Calculated properties

At the GW (G₀W₀@r2SCAN) level, rhombohedral yttrium zirconium titanium oxide (Y16Zr15TiO56) (No. 166) (start: r²SCAN) shows a theoretical electronic band gap of 4.91 eV.